Simulation summary

insertion channel of the gas-phase SiF2 + HfF4 reaction leading to Hf(SiF3)F3
functional: PBE0-D3(BJ)//ωB97X-D3(BJ)
remark: the same calculation in ωB97M-V missed its lab check on activation energies; a lower saddle may exist; part of the path wasn't followed, so the barrier may be higher; a far lower saddle may exist
298 K enthalpy of the transition structure for elementary step 2 of 2 on the singlet PES relative to infinitely separated reactants: -5.9 kJ mol⁻¹